When PtCuBiS<sub>3</sub>(001) (space group P2<sub>1</sub>2<sub>1</sub>2<sub>1</sub>) is calculated with r2SCAN, the ionization energy is 5.1 eV.
We ran r2SCAN+rVV10 on YBO<sub>2</sub>Se (space group Cmc2<sub>1</sub>) and found that its density is 3.65 g/cm³, its energy above competing phases is 23 meV/atom and its cohesive energy is 6.53 eV/atom.
When ordered Mg<sub>0.4</sub>Cd<sub>0.6</sub>Se(100) (space group I-4m2) is calculated with r2SCAN, the surface energy is 0.4 J/m2.
We ran Boltzmann equation in r2SCAN+rVV10 on beryllium diphosphide (space group I4<sub>1</sub>/amd) (temperature: 300) (remark: without scattering by electrons) and found that its mean lattice thermal conductivity at 300 K by the Boltzmann equation in r2SCAN is 138.89 W/(m K), its lattice thermal conductivity in its worst direction at 300 K by the Boltzmann equation in r2SCAN is 90.95 W/(m K) and its ratio of the best direction's lattice thermal conductivity to the worst's at 300 K by the Boltzmann equation in r2SCAN is 1.79.
When Er<sub>2</sub>SrO<sub>4</sub> (space group Pnma) is calculated with r2SCAN, the lattice thermal conductivity in its best direction at 300 K by the Boltzmann equation in r2SCAN is 9.27 W/(m K) and the rise in the lattice thermal conductivity in r2SCAN at 300 K with one isotope of each element is 0.57 %.
When WHg<sub>3</sub>O<sub>6</sub> (space group P-1) is calculated with r2SCAN+rVV10, the volume is 15 Å³/atom.
We ran r2SCAN on GaZnAgSe<sub>3</sub>(310) (space group C222<sub>1</sub>) and found that its surface energy is 0.3 J/m2.
When GaZn<sub>2</sub>Ti<sub>3</sub>(100) (space group Cmmm) is calculated with PBEsol, the work function is 4.1 eV.
We ran a photodiode's simulation (drift-diffusion, with HSE06's gap and carriers and r2SCAN+rVV10's spectrum) on Cd<sub>2</sub>HgTe<sub>2</sub>Se (space group I-4m2) (wavelength: 850, thickness: 600, diameter: 5, bias: 1.2, gap: HSE06, bands: hse06) and found that its photodiode bandwidth is 49.60 GHz, its quantum efficiency at 850 nm is 95 %, its bandwidth-efficiency product is 47.16 GHz and its saturation current density is 12656.4 A/cm².
We ran HSEsol on MgCdS2 (space group I-42d) and found that its volume is 23 Å³/atom.
We ran r2SCAN on HfBaN<sub>2</sub> (space group P4/nmm) and found that its electronic permittivity by r2SCAN is 6.49.
We ran r2SCAN on alpha-europium(II) metaborate and found that its bulk modulus is 77 GPa.
We ran r2SCAN on ordered Mg<sub>0.75</sub>Cd<sub>0.25</sub>Fe<sub>2</sub> (space group R3m) and found that its energy of formation is 0.2 eV/atom.
When palladium(II) sulfate (space group C2/c) is calculated with r2SCAN+rVV10, the bulk modulus is 34 GPa.
When Ba2Cu2ZrS5 (space group C2/m) is calculated with r2SCAN, the bulk modulus is 60 GPa.
When Ba3Zr2O7 (space group I4/mmm) is calculated with B3LYP, the energy of formation is -3.5 eV/atom.
We ran r2SCAN on hafnium orthosilicate (space group I4<sub>1</sub>/amd) and found that its net moment is 0.0 μB/atom.
We ran r2SCAN on InSrIO<sub>6</sub> (space group P-31c) and found that its calculated band gap is 3.1 eV.
When SnMgTm (space group I4/mmm) is calculated with r2SCAN, the mean ε2 of the transitions between bands from 800 to 2500 nm is 23.3, the mean absorption of a small sphere in water from 700 to 1350 nm is 6.8 μm² per μm³ and the mean absorption of a small sphere in water from 400 to 700 nm is 14.1 μm² per μm³.
We ran Boltzmann equation in PET-MAD, on a structure that the potential relaxed and DFT didn't on zircon-type scandium vanadate (temperature: 300, grain: 20) and found that its mean lattice thermal conductivity in grains of 20 nm at 300 K by the Boltzmann equation in a learned potential is 3.08 W/(m K).
When ordered SnTe<sub>0.25</sub>S<sub>0.75</sub> (space group Pm) is calculated with optB88-vdW, the net moment is 0.0 μB/atom.
When Bi<sub>2</sub>SrTe<sub>4</sub> (space group R-3m) is calculated with perturbation theory (r2SCAN), the electronic permittivity, as AMSET was given it is 13.7.
We ran r2SCAN+rVV10 on tetragonal indium monotelluride (space group I4/mcm) and found that its density is 6.28 g/cm³, its energy above competing phases is 67 meV/atom, its cohesive energy is 2.95 eV/atom and its states at Fermi level is 0.02 per eV per atom. Measurements on it find a density of 6.29 g/cm³ (298 K).
When GaCdON (space group Pca2<sub>1</sub>) is calculated with r2SCAN+rVV10, the net moment is 0.0 μB/atom.